First-principles data

[r²SCAN, harmonic] NiGe₂ (space group Cmce, orthorhombic): 1D u_rms(Ge) at 298 K (r2SCAN) = 0.0829 angstrom